Computed values

Compound & Case & Method & Mean Bader charge of In [e] & Mean Bader charge of Zr [e] & Mean Bader charge of O [e] \\
\hline
ZrO2:In (Pca2₁, 6.25% cation-site substitution, 1.56% of O sites vacant for charge balance) & εxx = εyy = -2% referred to the polar phase's (001) plane, this phase's own lowest-energy orientation, one SQS realization, Zr30In2O63 & r2SCAN+rVV10 & 2.00 & 2.69 & -1.34 \\